Calculated properties

Pt2RuNi3 in C2/m, no. 12
functional: r2SCAN
B_0: 232 GPa

AlCr8Ge2C4 in P-6m2, no. 187
functional: r2SCAN
computed VBM–CBM gap: 0.0 eV

NiMnO3 in R3c
functional: HSE06
highest magnetic moment on any atom: 2.59 μB
spontaneous magnetization: 0.25 T
energy change from FM to the most stable non-FM ordering: -42 meV per magnetic atom
lab value: NiMnO3 (R-3): ordered moment = 2.2 μB (for Mn, neutron diffraction); NiMnO3 (ilmenite, R-3): saturation magnetisation = 0.126 T (298 K)

CaMgNiH4 in P213
functional: r2SCAN
B_0: 51 GPa